GGA-PBEsol gives BaSrCd2O2S2 (space group P3m1) an electron effective mass of 0.23 electron masses.

GAM predicts that Ge2 Si1 Sn1 (space group R3m, no. 160) ((0001) in-plane biaxial strain of -3%) has a computed band gap of 0.00 eV.

r2SCAN+D3(BJ) predicts that Ti2S4Br3Cl (space group P1) (remark: without LO-TO splitting) has a highest zone-center phonon of 595 cm⁻¹.

GGA-PBEsol gives Hf1 Mg3 O8 Zn3 (space group C2/m, no. 12) a bulk modulus of 140 GPa.

GGA-PBEsol predicts that HfNbCr4 (space group F-43m) has a lowest optical phonon at the zone centre (negative if imaginary) of 173.5 cm⁻¹.

SevenNet-0 (machine-learned potential) gives Pd1 Ru1 Si2 Zr1 (space group I-4m2, no. 119) a lowest optical phonon at the zone centre (negative if imaginary) of 82.20 cm⁻¹.

r²SCAN gives Al2 C4 Ta1 Ti5 (space group P3m1, no. 156) a phonon-limited resistivity at 300 K of 35.6 μΩ cm.

DD-PBE0+SOC predicts that Ba1 Mg1 O3 Pt1 (space group C2/m, no. 12) has a computed band gap of 2.67 eV.

r²SCAN gives Ag1 Cu1 (space group Pm-3m, no. 221) a volume of 14.4 Å³ per atom.

LDA predicts that atokite (Pd3Sn) ((110) in-plane biaxial strain of +3%) has a computed band gap of 0.00 eV.

r²SCAN predicts that Cu3 Li1 Te4 Ti1 (space group P-43m, no. 215) (+4.5% biaxial strain in (111), no Poisson relaxation) has a static dielectric constant of 9.8.

LDA predicts that H1 K3 O4 Se1 (space group P-43m, no. 215) (remark: without LO-TO splitting) has a highest zone-center phonon of 835 cm⁻¹.

GGA-PBEsol gives Mo3Co3Al2 (space group R32) (at 12 GPa) a lowest optical phonon at the zone centre (negative if imaginary) of 79.87 cm⁻¹.

PET-OMat-S+D3(BJ) (machine-learned potential) gives Cu2CdGeTe4 (space group I-42m) (+1.6% uniaxial strain along [001]) a volume of 28.3 Å³ per atom.

HISS predicts that Be1 Se4 Zn3 (space group P-43m, no. 215) (remark: doubtful: it includes the strain energy of another functional's geometry) has an energy of mixing from ZnSe and BeSe in the F-43m structure of 19.23 meV/atom.

r²SCAN gives Zn4Mg2Se4TeS (space group Cm) a density of 4.468 g/cm³, a mean distance to the nearest neighbour of 2.467 Å, a lattice constant a of 15.24 Å, a lattice constant b of 4.078 Å, a lattice constant c of 9.768 Å and a β of the conventional cell of 105.8 °.

HSE predicts that N2 Nb1 Y1 (space group P6_3/mmc, no. 194) ((0001) in-plane biaxial strain of +1.5%) has a lowest optical phonon at the zone centre (negative if imaginary) of 116.2 cm⁻¹.

r²SCAN gives Ta2Ti3CN4 (space group P-6m2) (remark: doubtful) a volume of 10.4 Å³ per atom.

r²SCAN predicts that Hg2GeSnBi4 (space group I-4) has a formation energy of 0.16 eV per atom.

HISS+SOC predicts that Na2SnBr4 (space group Cmmm) has a computed band gap of 3.61 eV.

MACE-MPA-0 (machine-learned potential) predicts that As2 Cd2 Cu1 O8 (space group P-1, no. 2) has a bulk modulus of 57 GPa.

r²SCAN gives S4 Sn1 Th1 Tl2 (space group P2/m, no. 10) (remark: without LO-TO splitting) a highest zone-center phonon of 287 cm⁻¹.

r²SCAN gives C2 Ga1 K1 O6 (space group R-3, no. 148) a volume of 11.9 Å³ per atom.

GGA-PBEsol gives As3 In7 N3 Sb1 (space group Imm2, no. 44) (-0.8% strain applied along the [001] axis) a volume of 22.6 Å³ per atom.

r2SCAN+D3(BJ) gives S2 Se4 Sn2 Zr1 (space group P3m1, no. 156) (-2.4% strain applied along the [0001] axis) a lowest optical phonon at the zone centre (negative if imaginary) of 23.48 cm⁻¹.

r²SCAN predicts that Cu1 Sn1 Zr1 (space group P6_3mc, no. 186) ((0001) in-plane biaxial strain of +1.5%) has an energy relative to the unstrained cell of 5.851 meV/atom and a mean in-plane stress, positive in tension of 3.351 GPa.

PET-MAD-S 1.6 (machine-learned potential) predicts that Ga3BN4 (space group P63mc) has a volume of 9.8 Å³ per atom.

mBEEF gives Sc3Al (space group Pm-3m) a volume of 21.8 Å³ per atom.

GGA-PBEsol gives Ir1 P2 Y1 (space group I-4m2, no. 119) an elastic constant C13 of 120.1 GPa, an elastic constant C33 of 266.6 GPa, an elastic constant C44 of 93.20 GPa, a Poisson's ratio (Hill average) of 0.300, a longitudinal speed of sound in a polycrystal of 5.418 km/s and a transverse speed of sound in a polycrystal of 2.894 km/s.

HSE predicts that F1 H4 Li5 (space group R-3m, no. 166) has a formation energy of -0.97 eV per atom.

r²SCAN predicts that Bi1 Br3 Sr3 (space group Pm-3m, no. 221) (remark: without LO-TO splitting) has a highest zone-center phonon of 152 cm⁻¹.

r²SCAN gives C1 Sc2 (space group R-3m, no. 166) an elastic Debye temperature of 510.1 K.